ωB97X-D3(BJ) gives the homogeneous gas reaction AlH(CH3)2 + GeH2 → AlH(GeH2CH3)(CH3) (bond insertion) a Hirshfeld charge on the Al in the product of 0.46 e and a Hirshfeld charge on the Ge in the product of 0.12 e.